Crystal & Symmetry & Functional & Remark & Mixing enthalpy with respect to I4/mmm NiAg7 and I4/mmm CoAg7 [meV per atom] \\
\hline
CoNiAg14 & Cmmm & HSE & doubtful: it includes the strain energy of another functional's geometry & 2.649 \\